Simulation summary

According to TASK, a regular Si-Si bond with an added Cl atom near the nitrided SiO₂/Si(001) interface (located in Si, interface 1 at a distance of 1.2 Å) (remark: one site in one model; shallow levels aren't counted) has a stable charge state at the Si VBM of 1 e and an equilibrium defect charge for the Fermi level at EC of Si of -1 e.